DFT results

compound; space group; case; theory; remark; result
CuBS2; No. 36; H_i defect; the study of a defect (r2SCAN+rVV10, against HSE06's band edges); -; "formation energy of interstitial H⁺ with the Fermi level at the valence band maximum 0.97 eV; E_f(defect) at E_F = (E_V + E_C)/2 for the most favorable chemical potentials 0.74 eV"
Hf2Nb3AlGeSi2; Pnma; (101) surface; r2SCAN; on (101), next to Hf and Nb; "r2SCAN activation energy for CH4 dissociation from the gas phase 0.11 eV; ΔE‡_diss(CH4*, r²SCAN) 0.42 eV; TS energy for CH4 bond scission calculated with the r2SCAN meta-GGA 0.11 eV"
HoAl3 (10-10); No. 194; -; r2SCAN; -; work function 3.4 eV
In4Se3S; P63mc; -; HISS; -; "calculated HISS band gap 1.61 eV; calculated E_g^dir − E_g (HISS) 0.00 eV"
MgSi7P2; I-4m2; -; r2SCAN; -; "ρ_calc 2.29 g/cm^3; E_hull (compound itself excluded from the hull) 50 meV per atom; cohesive energy per atom 4.28 eV atom⁻¹"
Na2ZnO2; No. 14; -; r2SCAN; -; "ρ_calc 3.68 g/cm^3; E_hull (compound itself excluded from the hull) -4 meV per atom; cohesive energy per atom 3.40 eV atom⁻¹"
Ba7In4HfTa4O24; No. 160; -; r2SCAN; -; bulk modulus B 165 GPa
NaPb14GdTe24; P1; -; r2SCANh; -; "ρ_calc 7.32 g/cm^3; E_hull (compound itself excluded from the hull) 88 meV per atom"